ordered Cd$_{0.4}$Hg$_{0.2}$Mg$_{0.4}$S (space group #160)
functional: r2SCAN
mean electron mass: 0.19 m_e

ordered Mg$_{0.5}$Zn$_{0.25}$Cd$_{0.25}$O (space group #82)
functional: PBEsol
mean electron mass: 0.24 m_e

LiLaRhSb (space group #216)
functional: PBEsol
mean electron mass: 0.45 m_e

MgBePb$_{2}$As$_{4}$ (space group #82)
functional: HSE06
mean electron mass: 0.04 m_e

ordered In$_{0.25}$Al$_{0.75}$P$_{0.5}$Sb$_{0.5}$ (space group #8)
functional: r2SCAN
remark: doubtful
mean electron mass: 0.32 m_e

HfTiN$_{2}$S (space group #107)
functional: MS0
remark: doubtful
mean electron mass: 0.35 m_e

half-Heusler TiIrSb
functional: LDA
mean electron mass: 0.62 m_e

Bi$_{3}$O$_{4}$I (space group #123)
functional: r2SCAN
mean electron mass: 0.24 m_e

NaLiCdSnTe$_{4}$ (space group #82)
functional: SOGGA11
mean electron mass: 0.57 m_e

Ag2GeO3 (space group Cc)
functional: TASK
mean electron mass: 0.43 m_e

ordered Na$_{0.5}$Li$_{1.5}$Se (space group #115)
functional: PBEsol
mean electron mass: 0.27 m_e

SrMgHgN$_{2}$ (space group #107)
functional: SCAN+rVV10
remark: doubtful: the gap is so narrow that the bands may be inverted
mean electron mass: 0.57 m_e

ordered Cd$_{0.5}$Zn$_{0.5}$S$_{0.75}$Se$_{0.25}$ (space group #38)
functional: HSE06
mean electron mass: 0.17 m_e

MgY$_{2}$GeO$_{6}$ (space group #148)
functional: BLYP
mean electron mass: 0.58 m_e

Al$_{3}$AsSb$_{2}$ (space group #44)
functional: LDA
mean electron mass: 0.36 m_e

Ga$_{3}$VO$_{7}$ (space group #160)
functional: r²SCAN+rVV10
remark: doubtful
mean electron mass: 5.02 m_e